DFT results

tetragonal Ge1 Hf2 in I4/mcm, no. 140 by vdW-DF2 => D(E) averaged from about 0.4 eV below to about 0.4 eV above EF 0.448 states/eV per atom
orthorhombic Ba3 La1 O4 in Pmn2_1, no. 31 by optPBE-vdW => D(E) averaged from about 0.4 eV below to about 0.4 eV above EF 0.451 states/eV per atom
Mo3 S5 Te1, neutral Mo vacancy (next to 5 S and 1 Te) in a sheet, 27-atom cell by HSEsol (remark: doubtful) => electron affinity 4.90 eV
orthorhombic B4 Co3 Fe4 Ni1 in Amm2, no. 38, neutral Co vacancy (next to 4 B, 4 Co, 4 Fe and 3 Ni), 36-atom cell by BEEF-vdW => D(E) averaged from about 0.4 eV below to about 0.4 eV above EF 0.845 states/eV per atom, spin polarisation in the vicinity of the Fermi level -37.49 %, total spin magnetic moment of the cell 32.38 μ_B, largest single-site spin moment (m_max) 2.117 μ_B
tetragonal Ag2 Al1 Te4 Zn1 in I-4, no. 82, Ge on the Al site, 1 in 4 by DFT-r2SCAN => substitution energy E_sub 0.87 eV
calcium hydride iodide (CaHI), Sr on the Ca site in a sheet, 25% Sr by DFT-PBEsol => ionization potential 6.51 eV
tetragonal Mn1 N1 Si1 Y1 in P4/nmm, no. 129, (100) face, 5.4 Å film by DFT-HSE06 (remark: doubtful: it includes the strain energy of another functional's geometry) => γ_surf 1.52 J m⁻²
La3Ru in Pnma, Co substituting for Ru, 1 in 8 by DFT-PBEsol => substitution energy E_sub 0.43 eV
tetragonal Au1 Cu1 in I4_1/amd, no. 141 by vdW-DF3-opt2 => calculated band-gap energy 0.00 eV
Mg2CuAl in P4mm by DFT-r2SCAN => a-axis lattice constant 2.999 angstrom, c lattice constant 7.651 angstrom
tetragonal H5 Ni1 Sr2 in I4mm, no. 107 by DFT-PBEsol => lowest Γ-point phonon frequency excluding acoustic modes (imaginary reported as negative) 131.7 cm-1
ordered AlP0.6As0.4, (010) film, about 8 Å thick ({110} on the underlying cubic axes) by HISS => calculated band-gap energy 2.24 eV